Compound & Symmetry & System & Theory & Remark & Formation energy E_f [eV] \\
\hline
Hf3 O8 Zr1 & P-4m2 & Zr(Hf)^{0} center (site 2 of 2), vs. pure elements, 48 atoms/cell & r2SCAN meta-GGA & doubtful & 0.10 \\
Ge2 Hf1 O8 Sn1 & I-4 & Sn(Ge)^{0} center (site 1 of 2), vs. pure elements, 24 atoms/cell & MACE-MPA-0 (machine-learned potential) & - & 0.65 \\
Hf1 Si8 Ti7 & Pm & V(Si)^{0} center (site 8 of 8), vs. pure elements, 32 atoms/cell & DFT (PBE) & - & 2.55 \\
Mg2 O3 Zn1 & P-3m1 & Mg(Zn)^{0} center, vs. pure elements, 24 atoms/cell & PBE+D3(BJ) & - & -3.08 \\
LuScTa2O8 & P2 & neutral Lu-on-Ta antisite (site 1 of 2), 24-atom cell, from the pure elements & DFT (PBEsol) & - & 3.88 \\
Si4C3Ge & P-43m & neutral C vacancy, 64-atom cell, from the pure elements & DFT (PBE) & - & -0.38 \\
Zn2SSe & P3m1 & neutral Zn vacancy (site 4 of 6), 48-atom cell, from the pure elements & DFT-LDA & doubtful: it includes the strain energy of another functional's geometry & 3.72 \\
InS & P-6m2 & neutral S interstitial, 32-atom cell, In-rich & PBE+D3(BJ) & - & 2.72 \\